Computed values

When tetragonal ordered Ta0.5Nb0.5PO5 (P4mm) is calculated with LAK, the volume per atom is 12 Å3/atom.
We ran PBE on monoclinic ordered Hf0.5Ti0.5O2 (C2/m) and found that its volume per atom is 13 Å3/atom.